| Crystal | Space group | System | Theory | Remark | Result | measured |
|---|---|---|---|---|---|---|
| ordered Cd0.5Zn0.5O | P3m1, trigonal | neutral cadmium antisite on the zinc site (site 2 of 2), 32-atom cell, μi = μi(pure element) | PBEsol+D3 | doubtful: it includes the strain energy of another functional's geometry | formation energy E_f 0.67 eV | - |
| theta-CuGa2 | - | platinum incorporated on the copper sublattice, -0.75% equibiaxial strain parallel to (001), Pt doping level 25% | PBE | - | N(E) within ~0.4 eV of EF 0.267 states/eV per atom | - |
| InGaNAs | R3m, rhombohedral | - | PBE+D3(BJ) | - | N(E) within ~0.2 eV of EF 0.298 states/eV per atom | - |
| bismuth antimonide (BiSb) | R3m, rhombohedral | neutral antimony antisite on the bismuth site, Bi-rich case, periodic cell with 32 atoms | r2SCAN | doubtful: it includes the strain energy of another functional's geometry | formation energy E_f -0.02 eV | - |
| ordered CdS0.5Se0.5(11-20) slab | P3m1, trigonal | thickness t = 4.2 Å | PBEsol | - | electron affinity (EA) 3.76 eV | - |
| CoNiSi4 | Pmmn, orthorhombic | - | PBE | - | volume per atom 13.0 Å3/atom | - |
| RhNiAs(100) slab | P4/nmm, tetragonal | thickness t = 3.6 Å | PBEsol | - | workfunction 4.89 eV | - |
| sanmartinite (zinc tungstate) | - | (001) face, thickness t = 12.3 Å | r2SCAN | - | surface energy σ 1.22 J m⁻² | - |
| In3AsSb2 | Imm2 | (010) surface, 13.5 Å film | PBE | - | ionization potential 4.54 eV | - |
| Ta2WCN2(010) slab | Amm2, orthorhombic | thickness t = 18.4 Å | PBE | - | N(E) within ~0.2 eV of EF 0.340 states/eV per atom | - |
| ordered K6CTe0.5Se0.5 | P2/m, monoclinic | - | PBEsol | - | formation energy per atom 0.26 eV atom⁻¹ | - |
| ordered In0.75Ga0.25Se0.75S0.25 | Pm, monoclinic | freestanding sheet, number of layers: 1 | HSE06@PBE | - | ionization potential 6.44 eV | - |
| hexagonal potassium antimonide(0001) slab | - | thickness t = 16.0 Å | HSE06@PBE | - | ionization potential 2.72 eV | K3Sb (phase not stated): ionisation energy 2.6 eV (film, photoelectric threshold energy, photoemission threshold) |
| AgCu | P3m1, trigonal | - | EAM (force field) | - | C44 35.78 GPa; Poisson's ratio from the Hill-averaged bulk and shear moduli 0.351; isotropic aggregate VP 4.533 km/s; polycrystalline shear wave velocity 2.174 km/s; Debye temperature from elastic constants 298.0 K | - |
| TaNb2C3 | P-3m1 | - | PET-OMat-S (machine-learned potential) | - | volume per atom 11.4 Å3/atom | - |
| ordered Zr0.25Ti0.75N(010) slab | C2/m, monoclinic | thickness t = 4.6 Å | r²SCAN+D3(BJ) | doubtful: it includes the strain energy of another functional's geometry | surface energy σ 3.44 J m⁻² | - |
| rubidium sulphide (Rb2S) | - | (111)-oriented film, about 9 Å thick, with sodium in place of the outermost rubidium | PBE | - | average nearest-neighbor distance 3.304 angstrom; distance between the outermost atomic planes 5.872 angstrom; substituent–host NN distance in the slab 3.272 angstrom | - |
| rutile stannic oxide | - | - | MACE-MPA-0 (machine-learned potential) | - | formation energy per atom -1.82 eV atom⁻¹ | formation enthalpy -581 kJ/mol (tetragonal, 293 K) |
| Mn3PtNi8 | P4/mmm, tetragonal | - | PBEsol | - | N(E) within ~0.4 eV of EF 1.030 states/eV per atom; spin polarisation near the Fermi level -2.25 %; maximum local spin moment 3.296 μB | - |
| wurtzite ZnO | P63mc | (10-10) surface, 11.2 Å film | HSEsol | - | electron affinity (EA) 4.62 eV | electron affinity 4.6 eV (single crystal, (10-10) face, sputtered and annealed, extrapolated to time zero after annealing, ARUPS) |
| Cd3SSeTe(11-20) slab | P3m1, trigonal | thickness t = 6.6 Å | HSE06 | - | computed min. direct gap 2.319 eV | - |
| ordered Ge0.25Si0.75 | P1, triclinic | neutral germanium vacancy (site 2 of 3), Si-rich case, periodic cell with 24 atoms | PBEsol | doubtful: the cell, or its vacuum, may be too small for this result | formation energy E_f 2.88 eV | - |
| SiGeN2O | P21, monoclinic | - | PBE | - | Si2N2O–Ge2N2O mixing energy (Cmc21 endmembers as reference) 3.386 meV per atom | - |
| hexagonal graphite (carbon) | - | neutral hydrogen in an interstitial position, cell size N_atoms = 36 | rVV10 | - | maximum host-atom displacement 0.282 angstrom | - |